{"compound": "NaAgCaF4", "space_group": "Imma", "method": "r2SCAN shifted to the HSE06 gap", "refractive index at 589 nm (along a)": 1.47, "refractive index at 589 nm (along b)": 1.47, "refractive index at 589 nm (along c)": 1.48}
{"compound": "MgAgP", "space_group": "F-43m", "method": "r²SCAN", "mean Bader charge (Mg) [e]": 1.65, "mean Bader charge (Ag) [e]": -0.06, "mean Bader charge (P) [e]": -1.59}
{"compound": "Ca2GdRuO6", "space_group": "Pc", "method": "r²SCAN", "electron mass (along b) [m_e]": 1.3, "electron mass (along a) [m_e]": 2.4}
{"compound": "Ca2Cu", "space_group": "C2/m", "method": "r²SCAN", "interband ε2 (0.5 eV)": 79, "interband ε2 (0.75 eV)": 52, "interband ε2 (1 eV)": 27, "interband ε2 (1.25 eV)": 15, "interband ε2 (1.5 eV)": 9.9, "interband ε2 (2 eV)": 5.3}
{"compound": "TlMgVCl6", "space_group": "C2/c", "method": "HSE", "calculated band gap [eV]": 2.63}
{"compound": "La4NiFe3O12", "space_group": "P-1", "method": "r2SCAN+U", "shear modulus [GPa]": 75.1, "Young's modulus [GPa]": 196, "Poisson ratio": 0.30, "density [g/cm³]": 6.71, "hydrostatic bulk modulus [GPa]": 166, "universal anisotropy index": 0.13}
{"compound": "Sc5Pt2Ga5", "space_group": "C2/m", "method": "r²SCAN", "mean Bader charge (Sc) [e]": 1.51, "mean Bader charge (Pt) [e]": -1.87, "mean Bader charge (Ga) [e]": -0.76}
{"compound": "Y3AuSe2", "space_group": "Immm", "method": "r2SCAN+rVV10", "plasma frequency [eV]": 3.14, "rms Fermi velocity [×10⁵ m/s]": 3.47, "resistivity times mean free path [×10⁻¹⁶ Ω m²]": 19.0, "lowest plasma frequency [eV]": 2.58, "highest plasma frequency [eV]": 3.85, "resistivity times mean free path along best axis [×10⁻¹⁶ Ω m²]": 13.7}
{"compound": "Gd2SiBr2", "space_group": "P-3m1", "method": "r2SCAN+rVV10", "electron density of states mass [m_e]": 1.1, "effective density of conduction states at 300 K [per cm³]": 2.7e+19, "distance to the next conduction band of its spin [eV]": 0.00, "hole mass [m_e]": 1.5, "hole density of states mass [m_e]": 2.4, "effective density of valence states at 300 K [per cm³]": 9.5e+19}
{"compound": "YBi2NiO6", "space_group": "R3", "method": "r2SCAN+U", "bulk modulus [GPa]": 122}
{"compound": "Sr3YAg4", "space_group": "P4/mmm", "method": "r²SCAN", "wavelength (dip in reflectance) [nm]": 620, "reflectance (dip in reflectance) [%]": 34}
{"compound": "Cu2ZnTeO6", "space_group": "C2/c", "method": "r2SCAN+U", "mean Bader charge (Cu) [e]": 1.25, "mean Bader charge (Zn) [e]": 1.36, "mean Bader charge (Te) [e]": 3.40, "mean Bader charge (O) [e]": -1.21}
{"compound": "C13H9N3O2", "space_group": "P21", "method": "r2SCAN+rVV10", "nearest neighbours (C–H) [Å]": 1.08, "nearest neighbours (O–N) [Å]": 1.22, "nearest neighbours (C–N) [Å]": 1.31, "nearest neighbours (N–N) [Å]": 1.37, "nearest neighbours (C–C) [Å]": 1.38}
{"compound": "Hf4GaC2As", "space_group": "P-6m2", "method": "r²SCAN", "states at Fermi level with spin-orbit coupling [per eV per atom]": 0.38}
{"compound": "FrFeCr2O8", "space_group": "P-3", "method": "r2SCAN+SOC", "magnetic anisotropy constant [MJ/m³]": 0.036, "magnetic anisotropy energy [meV per magnetic atom]": 0.047}
{"compound": "Ba2Mg2GeSi", "space_group": "P-6m2", "method": "r²SCAN", "shear modulus [GPa]": 28.8, "Young's modulus [GPa]": 68.4, "Poisson ratio": 0.19, "density [g/cm³]": 3.82, "hydrostatic bulk modulus [GPa]": 34.8, "universal anisotropy index": 0.38}
{"compound": "AgZnAl", "space_group": "P3m1", "method": "r²SCAN", "volume [Å³ per atom]": 15.8}
{"compound": "FeP4O12", "space_group": "P21", "method": "r2SCAN+U", "energy above hull [meV/atom]": 93, "density [g/cm³]": 2.51}
{"compound": "Pd7AuGe2", "space_group": "I4/mmm", "method": "r²SCAN", "resistivity times mean free path along worst axis [×10⁻¹⁶ Ω m²]": 15.1}
{"compound": "CmZr2F12", "space_group": "C2/m", "method": "r²SCAN", "nearest neighbours (Zr–F) [Å]": 2.03, "nearest neighbours (Cm–F) [Å]": 2.28}
{"compound": "MgNiSnO(PO4)2", "space_group": "Pnma", "method": "r2SCAN+U shifted to the HSE06 gap", "refractive index at 589 nm (along a)": 1.70, "refractive index at 589 nm (along b)": 1.70, "refractive index at 589 nm (along c)": 1.67}
{"compound": "AcNbO4", "space_group": "I41/a", "method": "r²SCAN", "electron density of states mass [m_e]": 11, "effective density of conduction states at 300 K [per cm³]": 8.9e+20, "distance to the next conduction band [eV]": 0.00, "hole mass [m_e]": 3.3, "hole density of states mass [m_e]": 12, "effective density of valence states at 300 K [per cm³]": 1.1e+21}
{"compound": "RuRhAl2", "space_group": "P4/mmm", "method": "r²SCAN", "mean Bader basin volume (Ru) [Å³]": 21.9, "mean Bader basin volume (Rh) [Å³]": 21.0, "mean Bader basin volume (Al) [Å³]": 4.9}
{"compound": "Zr3NiC", "space_group": "Cmcm", "method": "r²SCAN", "mean Bader charge (Zr) [e]": 1.38, "mean Bader charge (Ni) [e]": -1.95, "mean Bader charge (C) [e]": -2.21}
{"compound": "dicobalt arsenide (Co2As)", "space_group": "P-62m", "method": "r²SCAN", "states at the Fermi level per eV per atom of its element (Co 3d)": 0.35, "states at the Fermi level per eV per atom of its element (As 4s)": 0.018, "states at the Fermi level per eV per atom of its element (As 4p)": 0.094}
{"compound": "Y4HfZn5", "space_group": "P4/mmm", "method": "r²SCAN", "bulk modulus [GPa]": 74}
{"compound": "HfTaFe4", "space_group": "F-43m", "method": "r²SCAN", "interband ε2 (3 eV)": 17, "interband ε2 (5 eV)": 9.0}
{"compound": "Ni2FeS4", "space_group": "Imma", "method": "r²SCAN", "resistivity times mean free path along worst axis [×10⁻¹⁶ Ω m²]": 28.6, "spin polarisation of current [%]": 20}
{"compound": "SrBi2ScO6", "space_group": "R3", "method": "r²SCAN", "electrons per atom (filled shells, Bi 6s)": 1.6, "band centre from the Fermi level (filled shells, Bi 6s) [eV]": -8.94, "electrons per atom (filled shells, Bi 6p)": 1.3, "band centre from the Fermi level (filled shells, Bi 6p) [eV]": -4.47, "electrons per atom (filled shells, Sc 3d)": 1.2, "band centre from the Fermi level (filled shells, Sc 3d) [eV]": -3.33}
{"compound": "K2CuTe2", "space_group": "C2/m", "method": "r2SCAN+rVV10", "nearest neighbours (Cu–Te) [Å]": 2.45, "nearest neighbours (K–Cu) [Å]": 3.54, "nearest neighbours (K–Te) [Å]": 3.54}
{"compound": "ordered Mg0.8Zn0.2Pt", "space_group": "P4/mmm", "method": "r²SCAN", "formation energy [eV per atom]": -0.86}
{"compound": "ScNi2Au", "space_group": "P4/mmm", "method": "r²SCAN", "electrons per atom (filled shells, Sc 3d)": 2.0, "band centre from the Fermi level (filled shells, Sc 3d) [eV]": -3.28, "electrons per atom (filled shells, Ni 3d)": 8.9, "band centre from the Fermi level (filled shells, Ni 3d) [eV]": -2.17, "electrons per atom (filled shells, Au 5d)": 9.6, "band centre from the Fermi level (filled shells, Au 5d) [eV]": -6.03}